Within r²SCAN, Na3Au5Si2 (P-3m1) is found to have a mass per unit volume of 8.12 g/cm³, an energy above the lowest-energy combination of other phases of 94 meV per atom, a cohesive energy of 3.20 eV per atom and a DOS(E_F) of 0.23 per eV per atom.
EuMg2Pd (Cmcm) was studied in GGA-PBE, where its magnetic moment per atom equals 0.00 Bohr magnetons per atom.